rev-vdW-DF2 predicts that brookite titania has a nearest-neighbor O-O distance of 2.509 Å, a closest O-Ti contact of 1.860 Å and a nearest-neighbor Ti-Ti distance of 2.956 Å.
rev-vdW-DF2 gives Ti7O13 (space group P-1) (remark: has imaginary modes; open d shells are described poorly without a U) a nearest-neighbor O-O distance of 2.581 Å, a closest O-Ti contact of 1.839 Å and a nearest-neighbor Ti-Ti distance of 2.824 Å.